Computed values

| Formula | Symmetry | System | Functional | Remark | Result |
|---|---|---|---|---|---|
| orthorhombic Ge4 Mo2 V3 Zr1 | Amm2, #38 | - | LAK | doubtful: it includes the strain energy of another functional's geometry | energy of mixing ΔE_mix (reference states: V2MoGe2 and Zr2MoGe2, both in space group P4/mbm) 50.83 meV/atom |
| tetragonal Ca1 Ge2 Pt1 Zn1 | I-4m2, #119 | (100) surface, 8.3 Å film | r²SCAN | - | D(E) averaged from about 0.2 eV below to about 0.2 eV above EF 0.375 states/eV per atom |